r²SCAN run on Ag1 Cu2 S4 Sb1 (space group I-42m, tetragonal) finished: atomic volume = 21 A^3/atom
r²SCAN run on Cu1 Ga1 Ni3 (space group Pnma, orthorhombic) (remark: the magnetic order is undecided) finished: largest site-resolved magnetic moment = 0.20 Bohr magnetons, spontaneous magnetization = 0.08 T, absolute spin polarisation at the Fermi level = 41 %, energy gain of the FM state over the most stable alternative spin configuration = 1 meV per magnetic atom
r2SCAN+rVV10 run on Fe6 Ge5 (space group C2/m, monoclinic) finished: particle elongation (Gibbs–Wulff construction) = 1.08, Wulff shape flatness = 1.078, dominant facet family's share of the equilibrium crystal shape (ECS) area = 21 %, Wulff-averaged surface energy = 1.55 J/m2, formation energy at a particle size of 5 nm = 0.179 eV/atom, sphericity of the Wulff shape = 0.95
r²SCAN run on NiPtSi2 (space group P21/m), (11-1) surface, no spin finished: surface energy = 1.4 J/m2
r2SCAN+U run on Ba3CoSb2O9 (space group P63/mmc) finished: bulk elastic modulus = 114 GPa
r2SCAN+U run on NaGdTiO4 (space group Pbcm), (011) surface, on: anion finished: H adsorption energy at an anion site = 0.28 eV
r2SCAN+rVV10 run on TlAgPbAs2S5 (space group P-1) finished: bulk elastic modulus = 31 GPa
r²SCAN run on Ni4 Sr1 Zn8 (space group I4/mmm, tetragonal), (110) surface, spin polarization neglected finished: surface energy = 1.2 J/m2
HSEsol run on Cu8In7GaSe8S8 (space group C2) finished: net magnetic moment μ = 0.0 μ_B/atom
r²SCAN run on Al4 Co1 Ge2 U2 (space group I4/mmm, tetragonal), neutral cobalt vacancy, cobalt-rich environment finished: defect formation enthalpy ΔHf = 3.0 eV
r²SCAN run on Ac4Pt3Te (space group P63/mmc), (0001) surface finished: surface energy = 0.8 J/m2
r²SCAN run on Ir3 Li1 Ti2 (space group P-3m1, trigonal) finished: bulk elastic modulus = 223 GPa
r²SCAN run on 6H-perovskite Ba3CaRu2O9, cobalt interstitial finished: binding energy of a single interstitial Co atom = -1.71 eV, V(host + one Co atom) − V(host) = 16.3 Å3, change in the cell's net magnetic moment due to a single cobalt interstitial = 1 Bohr magnetons
r²SCAN run on Al3 Ir1 Ti2 (space group P6_3/mmc, hexagonal), (11-20) surface finished: vacuum work function = 4.0 eV
B3LYP run on O16 Si1 Zn15 (space group Cm, monoclinic) finished: theoretical density = 5.29 g cm⁻³, E_compound − E_competing phases = 79 meV atom⁻¹
r²SCAN run on Zr6AuIn (space group Pm-3), (211) surface finished: surface energy = 1.8 J/m2